Calculated properties

According to r2SCAN+rVV10, EuIF [P4/nmm] has a modulus of rigidity (G) of 17 GPa and a Young modulus of 42 GPa.